Calculations on Pd substituting for Ta (3-fold site) in TaN [P-62m] (1 in 18) with PBEsol yield a density of states within about 0.4 eV of the Fermi level of 0.217 states/eV per atom.
Calculations on W substituting for Cr in beta-Cr2N [P-31m] (1 in 18) with optB88-vdW yield a density of states within about 0.4 eV of the Fermi level of 1.079 states/eV per atom.
Calculations on intermetallic RuIrCuAl [No. 99] with vdW-DF2 yield a density of states within about 0.4 eV of the Fermi level of 0.769 states/eV per atom.
With WC, we obtain for intermetallic TiNiCu4Al2 [No. 47] (biaxial ε∥ = +1% on (010) ≡ {100}_tet) a density of states within about 0.4 eV of the Fermi level of 0.578 states/eV per atom.
With PBEsol, we obtain for a substitutional indium impurity at the zinc site (In_{Zn}) in intermetallic Y5Zn2Bi [No. 140] (1-in-8 replacement) a density of states within about 0.4 eV of the Fermi level of 0.964 states/eV per atom.
Calculations on a substitutional tantalum impurity at the vanadium site (Ta_{V}) (site 1 of 2) in intermetallic V3Ru [No. 63] (x_Ta = 8.33%) with PBEsol yield a density of states within about 0.4 eV of the Fermi level of 0.691 states/eV per atom.
With LDA, we obtain for intermetallic TaW4Mo [No. 11] a density of states within about 0.4 eV of the Fermi level of 0.440 states/eV per atom.
With r2SCAN, we obtain for a neutral magnesium antisite on the platinum site (Mg_{Pt}) (site 2 of 4) in intermetallic MgPt9Al2 [No. 123] (48-atom host supercell) a density of states within about 0.4 eV of the Fermi level of 0.570 states/eV per atom.
Calculations on Ti4Zr2CoRh5 [I4/mmm] with r2SCAN yield a density of states within about 0.4 eV of the Fermi level of 0.692 states/eV per atom, a spin polarisation near the Fermi level of 19.29 % and a largest spin moment on one atom of 1.446 μB.
With HSE06, we obtain for a neutral missing nitrogen atom (V_{N}) (site 1 of 2) in Hf8C2N3 [No. 12] (26-atom host supercell) a density of states within about 0.4 eV of the Fermi level of 0.367 states/eV per atom.
Calculations on intermetallic IrCo5Al6 [No. 12] with WC yield a density of states within about 0.4 eV of the Fermi level of 0.460 states/eV per atom.
Calculations on a neutral missing palladium atom (V_{Pd}) (site 2 of 5) in intermetallic Pd12AuSn3 [No. 123] (32-atom host supercell) with r2SCAN+SOC yield a density of states within about 0.4 eV of the Fermi level of 0.662 states/eV per atom.
Calculations on intermetallic RuRh2Co [No. 123] with optB86b-vdW yield a density of states within about 0.4 eV of the Fermi level of 1.274 states/eV per atom, a spin polarisation near the Fermi level of -19.28 % and a largest spin moment on one atom of 1.661 μB.
With PBEsol, we obtain for La substituting for Ca in Ca2ScRh7P3 [I-4m2] (1 in 4) a density of states within about 0.4 eV of the Fermi level of 0.621 states/eV per atom.
With PBEsol, we obtain for CaPtGeSi2 [No. 107] a density of states within about 0.4 eV of the Fermi level of 0.282 states/eV per atom.
Calculations on Y6GeTe3Se2 [No. 12] with PBEsol yield a density of states within about 0.4 eV of the Fermi level of 0.404 states/eV per atom, a shear modulus (Hill average) of 40.78 GPa, a Young's modulus (Hill average) of 103.0 GPa, a Poisson's ratio (Hill average) of 0.262, a longitudinal speed of sound in a polycrystal of 4.543 km/s and a transverse speed of sound in a polycrystal of 2.578 km/s.